amorphous InGaZnO_x (In/Ga/Zn molar ratio 1/4/1), Ga atom (with a share of the trapped electrons; neighbours O at 1.93, 1.93 and 1.94 Å; nearest metal Zn at 2.47 Å; 1.46 Å from the defect) at an O vacancy (charge 0; the missing O was bonded to 2 Ga and 1 Zn; nearest metals Zn at 1.3 Å, Ga at 1.5 Å, Ga at 2.9 Å, Ga at 3.2 Å and Ga at 3.3 Å) by LAK on r²SCAN geometries (remark: such values missed their lab check; a learned potential made the glass) -> ⁷¹Ga quadrupole coupling constant (C_Q) -27.3 MHz, η (EFG) 0.36